Calculated properties

| crystal | symmetry | case | functional | remark | γ_surf [J m-2] |
|---|---|---|---|---|---|
| Co2Ni2GeSi3 (1 1 0) surface | Fmm2 | 4.4 Å slab | PET-OMat-S (machine-learned potential) | - | 1.03 |
| Mo2GeSi3 | P4mm | (110) surface, 4.6 Å film | mBEEF | doubtful: it includes the strain energy of another functional's geometry | 2.13 |
| Hf5In2 (1 0 0) surface | C2/m | 12.6 Å slab | HSE06 | doubtful: it includes the strain energy of another functional's geometry | 2.01 |
| Mg5Pt3 | I4/mcm | (101) surface, 4.7 Å film | LDA | doubtful: it includes the strain energy of another functional's geometry | 1.39 |
| Cs3K2AuAs2 (11-20) surface | R-3m | 14.9 Å slab | r2SCAN | - | 0.34 |
| Mg2Ga2Al3 (1 0 0) surface | C2/m | 9.4 Å slab | PBEsol | - | 0.81 |
| Ti4Co (1 0 0) surface | I4/m | 7.0 Å slab | BLYP | doubtful: it includes the strain energy of another functional's geometry | 1.45 |
| ReAl12 | Im-3 | (001) surface, 3.7 Å film | LDA | doubtful: it includes the strain energy of another functional's geometry | 1.52 |